DFT results

At the r2SCAN+rVV10 level, tetragonal Tl3Re2NBr10 in I4/mmm shows a nitrogen 2p occupation number per atom of 3.6, a centre of gravity of the occupied N 2p states with respect to the top of the valence band of -4.78 eV, a bromine 4p occupation number per atom of 5.3 and a centre of gravity of the occupied Br 4p states with respect to the top of the valence band of -2.07 eV.
According to r²SCAN, tetragonal Ba4Sr3Au in P4/mmm has an average volume per atom of 53.1 Å^3/atom.
At the r2SCAN shifted to the HSE06 gap level, rhombohedral Ba3GeO5 in R3m shows an optical absorption edge at 1 μm⁻¹ (direct transitions only) of 4.48 eV, a computed absorption edge offset above Eg of 0.23 eV, an optical absorption edge at 10 μm⁻¹ (direct transitions only) of 5.52 eV, an α_dir(589 nm) of 0.00 per μm and an ideal solar cell efficiency for a 0.5 μm thick absorber with direct absorption only of 0.0 %.
At the r²SCAN level, monoclinic In2Sn3S7 in P2_1/m shows an indium 5s occupation number per atom of 0.9, a centre of gravity of the occupied In 5s states with respect to the top of the valence band of -6.44 eV, an indium 5p occupation number per atom of 1.5, a tin 5s occupation number per atom of 1.6, a centre of gravity of the occupied Sn 5s states with respect to the top of the valence band of -6.12 eV and a tin 5p occupation number per atom of 1.7.
According to HSE, monoclinic Ca2NiRhO6 in P2_1/c has a maximum absolute site-projected moment within Ni spheres of 1.63 Bohr magnetons, a maximum absolute site-projected moment within Rh spheres of 1.28 Bohr magnetons and a maximum absolute site-projected moment within O spheres of 0.23 Bohr magnetons.
At the r²SCAN level, Y3Ir2In3 in P-62m shows a N(EF) of 0.54 per eV per atom.
According to HSE, As2I4 in P-1 has a computed direct band gap of 2.34 eV, a computed band gap including spin-orbit coupling of 1.98 eV and a computed lowest direct bandgap including spin-orbit interaction of 2.26 eV.
At the r²SCAN level, SrAg2SiSe2S2 in C2 shows a conduction-band effective mass along c of 0.18 m₀, an effective electron mass along a* of 0.28 m₀ and an electron effective mass along [010] of 0.42 m₀.
According to r²SCAN, rhombohedral CaZrP2 in R-3m has an optical dielectric constant (real part, 633 nm) of 3.2 and an absorptive part ε2 of the complex permittivity for 633 nm light of 15.
At the r²SCAN level, Y2PdPt3Al2 in P3m1 shows a nearest-neighbour Pt–Al distance of 2.57 angstrom, a nearest-neighbour Pd–Al distance of 2.63 angstrom and a nearest-neighbour Y–Pt distance of 2.92 angstrom.
At the r2SCAN+rVV10 level, orthorhombic Y3GaS in Cmcm shows a volume magnetization μ0M of 0.052 T and a DOS spin polarization at EF of 20 %.
At the r²SCAN level, monoclinic Ca5N2S2 in C2/m shows a nearest-neighbour Ca–N distance of 2.34 angstrom and a nearest-neighbour Ca–S distance of 2.78 angstrom.
At the r²SCAN level, Sc9HfIn2 in P4/mmm shows a logarithmic derivative of the magnetic moment with respect to volume of 0.88 and a hydrostatic bulk modulus of 64.9 GPa.
According to r2SCAN+rVV10 shifted to the HSE06 gap, triclinic CdICl2 in P-1 has a refractive index at 589 nm for light polarized at 25° to a of 1.79, a refractive index n for 589 nm light polarised at 10° to the c axis of 1.83 and a n(589 nm) at 22° from the b axis of 2.43.
At the r²SCAN level, Sc3Se4 in C2/m shows a Drude plasma energy ħΩ_p of 3.05 eV, a square root of the mean-square Fermi velocity of 4.88 ×10⁵ m/s, a product of electrical resistivity ρ and carrier mean free path λ of 26.7 ×10⁻¹⁶ Ω m², a minimum plasma energy ħω_p of 2.63 eV, a max. plasma freq. of 3.46 eV and a ρ × λ (best axis) of 20.3 ×10⁻¹⁶ Ω m².
According to r²SCAN, tetragonal Ca2Ir3PtSi4 in P-4m2 has an EFG Vzz (Ca) of 1.68 ×10²¹ V/m², an EFG asymmetry (Ca) of 0.13, a Ca quadrupolar coupling constant CQ (absolute value) of 1.66 MHz and a position of the highest-frequency peak in the calcium NQR spectrum of 0.355 MHz.
At the r²SCAN level, Ba8RhPtAu2 in P2/m shows an EFG Vzz (Rh) of -2.83 ×10²¹ V/m² and an EFG asymmetry (Rh) of 0.21.
At the r2SCAN+U level, rhombohedral MnFeTi(PO4)3 in R3c shows a logarithmic derivative of the magnetic moment with respect to volume of 0.07 and a hydrostatic bulk modulus of 141 GPa.
According to r2SCAN+rVV10, monoclinic NiCoTe4 in C2/m has a bare conduction-electron plasma energy Ep of 4.13 eV, a lowest of the three principal unscreened plasma energies of 3.06 eV, a position of the lowest plasmon resonance of 18.54 eV, a −ε′/ε″ (633 nm) of 0.16, a solar-weighted absorptance of an optically thick sample of 42 % and a fraction of daylight transmitted by a 10-nm-thick film of 24 %.
According to r²SCAN, monoclinic Ni3PtSi4 in Pm (remark: metallic, and in good metals electrons carry most of the heat) has a bulk-to-shear modulus ratio of 1.99, a speed of longitudinal sound waves of 6.23 km/s, a transverse wave speed cT of 3.41 km/s, an average elastic wave velocity vm of 3.81 km/s, a Debye temperature of 485 K and a minimum lattice contribution to the thermal conductivity of 1.3 W/(m K).
According to r2SCAN+U, monoclinic Co3(PO4)4 in P2_1/c has a VB1–VB2 splitting in the spin channel of the VBM of 0.00 eV.
According to r²SCAN, tetragonal Sc5RuAl4 in P4/mmm has an EFG Vzz (Ru) of 0.42 ×10²¹ V/m², an EFG asymmetry (Ru) of 0.00, a Ru quadrupolar coupling constant CQ (absolute value) of 4.73 MHz and a position of the highest-frequency peak in the ruthenium NQR spectrum of 1.42 MHz.
According to r2SCAN+U+rVV10, monoclinic molybdenum oxytribromide in P2_1/c has an average spin moment per Mo atom including induced moments of 1 Bohr magnetons.
At the r²SCAN level, VFe2Ni in P4/mmm shows an optical dielectric constant (real part, 633 nm) of 7.5 and an absorptive part ε2 of the complex permittivity for 633 nm light of 45.